First-principles data

monoclinic GaBiCa2O6 (#14); DFT (r2SCAN); average Bader volume of Ca 11.5 Å3; average Bader volume of Bi 12.2 Å3; average Bader volume of Ga 7.0 Å3; average Bader volume of O 13.2 Å3